formula	space group	system	functional	remark	mean phonon-defect scattering rate from the mass change alone (2 THz) [ns⁻¹]	mean phonon-defect scattering rate from the mass change alone (3 THz) [ns⁻¹]	mean phonon-defect scattering rate from the mass change alone (4 THz) [ns⁻¹]	mean phonon-defect scattering rate from the mass change alone (6 THz) [ns⁻¹]	mean phonon-defect scattering rate from the mass change alone (8 THz) [ns⁻¹]	mean phonon-defect scattering rate from the mass change alone (12 THz) [ns⁻¹]
3C-SiC	F-43m	Ni on C's site, charge +2, Ni relaxed off the site, like an interstitial beside a vacancy, no free-carrier scattering, 1e20 defects/cm³	HSE06 (partly with r²SCAN force constants) + T-matrix and Boltzmann transport	the same calculation in r2SCAN missed its lab check on dopants that give free carriers; from a small supercell, whose images affect the defect strongly	0.20	1.3	5.4	75	120	47